[HSE06] IGZO (InGaZnO4) in P2/m, antisite zinc on the gallium sublattice neighboring a hafnium substitutional on indium (Zn_Ga–Hf_In), with its cations ordered, in its lowest form at each charge (remark: not checked against measurements): minimum principal component of the elastic dipole tensor for q = 0 (positive = expansive) = 1.1 eV, median of the three elastic dipole tensor eigenvalues for the defect with charge 0 (positive when the crystal tends to expand) = 2.1 eV, largest principal value of the elastic dipole tensor in charge state 0 (positive for lattice expansion) = 2.9 eV
[PBEsol (partly with r²SCAN force constants) + T-matrix and Boltzmann transport] gallium phosphide (GaP), copper substitutional on gallium (Cu_Ga), charge -2, no free-carrier scattering, 1e20 defects/cm³ (remark: the same calculation in r2SCAN missed its lab check on dopants that give free carriers; the defect's scattering is probably a little low; the change in the bonds probably reaches beyond the atoms calculated): loss of lattice thermal conductivity (LTC) at 300 K = 20 %, defect contribution to the thermal resistivity at 300 K = 2.6 m K/kW
[ωB97M-V//ωB97X-D3(BJ)] gas-phase dissociative ionization e⁻ + Rh(C4H6) → Rh + 1,3-C4H6⁺ + 2 e⁻, ligand: butadiene (remark: not checked against measurements; a ground state's spin is unsure; an atom's spin-orbit lowering may be too small): thermodynamic energy threshold E_thr at 0 K = 10.85 eV
[ωB97M-V//ωB97X-D3(BJ)] gaseous MoHF⁺, cation of: fluorohydridomolybdenum: ground-state 2S + 1 value = 4
[r2SCAN] a-InGaZnO (In:Ga:Zn = 3:1:1), O atom (bonded to 2 In and 1 Ga; 2.99 Å from the defect) at an O vacancy (charge +2; the missing O was bonded to 2 In and 2 Zn; nearest metals In at 2.2 Å, In at 2.3 Å, Zn at 2.4 Å, Zn at 2.8 Å and Zn at 3.0 Å) (remark: such values missed their lab check; a learned potential made the glass): ¹⁷O quadrupole coupling constant (C_Q) = 2.79 MHz, EFG asymmetry parameter η = 0.69
[ωB97M-V//ωB97X-D3(BJ)] gas-phase dissociation HfCp(NMe2)2 → HfCp(NMe2) + NMe2 (remark: not checked against measurements; spin-contaminated): BDE at 0 K = 3.87 eV
[r²SCAN-D4//ωB97X-D3(BJ)] the gas-phase abstraction AlH(CH3)2 + O → Al(CH3)2 + OH: ΔH of reaction at 298 K = -93.9 kJ mol⁻¹
[detailed balance with unit sticking on optB88-vdW//rev-vdW-DF2] CH3NCCH2 adsorbed on Ru/Si-terminated CsCl-type RuSi(110) (remark: the same calculation in rev-vdW-DF2 missed its lab check on binding energies): base-10 logarithm of the desorption rate constant in s⁻¹ at 200 °C = 0.9, base-10 logarithm of the desorption rate constant in s⁻¹ at 300 °C = 4.1, base-10 logarithm of the desorption rate constant in s⁻¹ at 400 °C = 6.3